## ZnSiO$_3$ (space group No. 12), uniaxial strain ε = +3% along [010]
r²SCAN results
lowest optical phonon at the zone centre (negative if imaginary): 85.26 cm⁻¹

## SnSi$_4$Ge$_5$ (space group No. 8)
r²SCAN results
volume: 22.6 Å³ per atom

## Hf$_2$GeO$_6$ (space group No. 164)
GGA-PBEsol results
static dielectric constant: 47.9

## VSe2, sheet, +1% uniaxial strain along a shortest lattice vector, other dimensions held
GGA-PBE results
remark: not the ground state
work function: 5.02 eV